First-principles data

amorphous Al2O3 with 7.2 OH per nm², reaction [C5H7O2]* + Ru(EtCp)2 → EtCp* + [C5H7O2]Ru(EtCp)* (Ru(EtCp)2 = bis(ethylcyclopentadienyl)ruthenium) at a full inhibitor layer of acetylacetone (enol) (bound by Hacac + OH* → C5H7O2* + H2O; 3.6 per nm²), 1.11 nm² cell by ωB97M-V//r2SCAN+rVV10 (remark: not checked against measurements; a surface atom is drawn up, over an unknown barrier; from a constrained structure, not a true saddle; one patch of a glass that a learned potential made; the slab has a lower form) → ΔE_TS (vs. separated reactants) 3.64 eV
amorphous SiO₂ surface bearing 4.1 OH groups per nm², reaction O-H* + Zr(NMe2)4 → O-Zr(NMe2)3* + HNMe2 (Zr(NMe2)4 = tetrakis(dimethylamido)zirconium) at a full inhibitor layer of (dimethylamino)trimethylsilane (bound by SiMe3(NMe2) + H* → SiC3H9* + C2H7N; 2.8 per nm²), less one molecule per cell,, 1.45 nm² surface unit cell by optB88-vdW//r2SCAN+rVV10 (remark: not checked against measurements; from a constrained structure, not a true saddle; one patch of a glass that a learned potential made; the slab has a lower form) → ΔE_TS (vs. separated reactants) -0.81 eV, surface reaction barrier starting from the adsorbed state 0.24 eV